Calculated properties

* clean W(110), WCl5 adsorbed on a full inhibitor layer of acetic acid (bound by AcOH → C2H3O2* + ½ H2; 7.4 per nm²), less one molecule per cell,, 1.48 nm² supercell: r²SCAN+rVV10 (remark: not checked against measurements; the adsorbed precursor is ionized, so this holds only at about one per cell) adsorption energy of the intact molecule, negative when bound -1.49 eV
* In/Mo co-substituted rutile TiO2 (2 In and 1 Mo per 8 f.u., each replacing one Ti), lowest-energy atomic arrangement found, Imm2 after optimization at zero stress: r²SCAN+rVV10 (remark: not checked against measurements) O-projected weight of the valence band edge 0.98, Mo-projected weight of the conduction band edge 0.42, Ti-projected weight of the conduction band edge 0.40, O-projected weight of the conduction band edge 0.18
* elementary step *Al(N(CH3)2)Cl → *Al(N(CH3)2) + *Cl on the Al termination of Al3Ta(110): harmonic transition-state theory on rev-vdW-DF2 (remark: this method missed its lab check on barriers) log10(kf/s⁻¹) at 200 °C 4.9, log10(kf/s⁻¹) at 300 °C 6.3, log10(kf/s⁻¹) at 400 °C 7.2, lg(k_rev/s⁻¹) at 300 °C, site-normalised, unit coverages 13.0
* reaction H2O* + O* → 2 OH* on Si-terminated tetragonal MoSi2(112): rev-vdW-DF2 (remark: not checked against measurements) reaction energy for separately adsorbed reactants and products -1.35 eV
* dissociative electron capture by gaseous Si2H4 to give SiH2⁻ and SiH2, parent molecule: disilene: CCSD(T)//ωB97X-D3(BJ) (remark: not checked against measurements) thermodynamic threshold energy at 0 K 1.49 eV
* a free-standing (110) film of 4 cation layers cut from tetragonal (P42/nmc) ZrO2, indexed on a 3.6 × 3.6 × 5.2 Å cell, in-plane lattice relaxed, with areas as cut, bare, held to its symmetry: HSE06 on r²SCAN+rVV10 geometries (remark: not checked against measurements; keeps its phase only while its symmetry is held; the k-mesh can miss a band edge) average bulk-based EA of the two surfaces 3.32 eV
* Si0.5Ge0.5(100)-(2×1), with one H on each dimer atom, etch step (*Ge)(*Si)SiF2 + HF(g) → (*Si)SiF3 + *GeH (HF breaking the Si-Ge back bond; once the site has reacted with 1 HF), site where one silicon atom initially binds F, F, Si and Ge at 1.60, 1.60, 2.35 and 2.38 Å respectively, in-plane cell area 1.22 nm²: transition-state theory on ωB97M-V//r²SCAN+rVV10 with a CCSD(T) cluster correction (remark: r2SCAN+rVV10 missed its lab check on barriers; one random arrangement of the alloy) log10 of the reaction rate per free site (s⁻¹) from the gas at 1 Torr and 25 °C -21.9, log10 of the reaction rate per free site (s⁻¹) from the gas at 1 Torr and 250 °C -11.2, log10 of the reaction rate per free site (s⁻¹) from the gas at 1 Torr and 600 °C -5.5, lg(k/s⁻¹) at 25 °C, reactant already adsorbed -14.6
* a-HfO2 (6.7 OH/nm²), C atom (bonded to 3 F and C) of intact adsorbed CF3COOH, adsorption density 0.84 nm⁻²: HSE06 ΔSCF on r²SCAN+rVV10 geometries (remark: its lab check passed, but had no case like this; one small patch, and a learned potential made the glass; at best metastable, as a reacted form is lower; a bond of the surface opens) C 1s core ionization energy (relative to the vacuum level of the surface with no adsorbate, calibrated using one experimental peak) 296.90 eV
* alpha-quartz SiO2 in P3221, C on Si's site next to interstitial Cu, in its lowest form at each charge: HSE06 (remark: the supercell may bias an open shell's anisotropy; not checked against measurements) lowest eigenvalue of the elastic dipole tensor in charge state 0 (positive for lattice expansion) -4.7 eV, second-largest principal component of the elastic dipole tensor for charge state 0 (positive if the defect expands the lattice) 7.7 eV, largest principal value of the elastic dipole tensor in charge state 0 (positive for lattice expansion) 11.3 eV
* the gas-phase dissociative ionization e⁻ + CH2(SiCl3)2 → SiCl3CHSiCl3⁺ (rearranged) + H + 2 e⁻, parent molecule: bis(trichlorosilyl)methane: CCSD(T)//ωB97X-D3(BJ) (remark: not checked against measurements) thermodynamic threshold energy at 0 K 13.02 eV
* O-vacancy defect in an a-In-Ga-O film composition of In:Ga = 1:2 (atomic), 180-atom model no. 8, EF = E_CBM, chemical potential from ½O2: HISS (remark: a learned potential made the glass; not checked against measurements) formation energy of the energetically most favourable site, charge 0 2.55 eV
* AbbA BcA-stacked parallel SnS2-on-GaSe heterobilayer, sites labeled bottom to top, uppercase for anions and lowercase for cations, strained to the same lattice parameter: HSE06 on r²SCAN+rVV10 geometries (remark: not checked against measurements) vacuum-aligned VBM (upper-side vacuum as zero, at 0.24 of the Γ-to-K path) -6.369 eV, wavefunction weight on layer 1 from the bottom at the valence band edge Ev 93 %, wavefunction weight on layer 2 from the bottom at the valence band edge Ev 7 %, CBM energy at the M point referenced to the top-surface vacuum level -5.023 eV, layer 1 character of the conduction-band minimum (bottom layer = 1) 2 %, layer 2 character of the conduction-band minimum (bottom layer = 1) 98 %